transition-state theory on optB88-vdW//r²SCAN+rVV10 run on a-SiO₂ slab with 4.1 surface OH per nm², reaction O-H* + CoCp(CO)2 → O-Co(CO)2* + CpH (CoCp(CO)2 = dicarbonyl(cyclopentadienyl)cobalt), 1.45 nm² supercell, gas pressure 10 Pa (remark: r2SCAN+rVV10 missed its lab check on sticking probabilities; a lower path may exist; one patch of a glass that a learned potential made; other bonds change too; the slab has a lower form) finished: Arrhenius activation energy of the reaction from the adsorbed state (250 °C) = 1.83 eV, log10 of the rate constant of the reaction from the adsorbed state in s⁻¹ (250 °C) = -4.5, log10 of the reverse rate constant in s⁻¹ (250 °C) = 5.9, log10 of the reaction probability per collision (250 °C) = -12.3
transition-state theory on rev-vdW-DF2//r²SCAN+rVV10 run on amorphous Si₃N₄ surface with 4.3 NH₂ nm⁻² and 4.3 NH nm⁻², reaction [C2H4S2]H* + MoO2Cl2 → [C2H4S2]MoO2Cl* + HCl at a full inhibitor layer of 1,2-ethanedithiol (bound by ethanedithiol + NH2* → C2H5S2* + NH3; 3.4 per nm²), less one molecule per cell,, 1.16 nm² supercell, gas pressure 10 Pa (remark: not checked against measurements; its edge-sharing tetrahedra may be unusually reactive; one patch of a glass that a learned potential made; the reference layer relaxed to a lower form; the slab has a lower form; with estimated vibrations) finished: Arrhenius activation energy of the reaction from the adsorbed state (400 °C) = 0.92 eV, log10 of the rate constant of the reaction from the adsorbed state in s⁻¹ (400 °C) = 7.5, log10 of the reverse rate constant in s⁻¹ (400 °C) = 10.8, log10 of the reaction probability per collision (400 °C) = -6.4
transition-state theory on optB88-vdW//r²SCAN+rVV10 run on bare Ru(0001) surface, reaction TaCl5 → TaCl4* + Cl* at a full inhibitor layer of aniline (bound by aniline → C6H6N* + ½ H2; 1.9 per nm²), less one molecule per cell,, 1.57 nm² supercell, gas pressure 10 Pa (remark: not checked against measurements; with estimated vibrations) finished: Arrhenius activation energy of the reaction from the adsorbed state (400 °C) = 0.39 eV, log10 of the rate constant of the reaction from the adsorbed state in s⁻¹ (400 °C) = 10.3, log10 of the reverse rate constant in s⁻¹ (400 °C) = 6.5, log10 of the forward rate per site in s⁻¹, ignoring the reverse reaction (400 °C) = 4.0